{"formula": "reaction IrCp(CO)2* → Ir(CO)2* + (Cp)* on Ir(100)", "xc": "harmonic transition-state theory on r²SCAN+rVV10//rev-vdW-DF2", "remark": "the same calculation in rev-vdW-DF2 missed its lab check on barriers; it probably has a faster way to split", "log10 of the reverse rate constant in s⁻¹ at 300 °C, per site at unit coverages": -0.6, "log10 of the reaction probability per gas-surface collision at 300 °C": 0.0}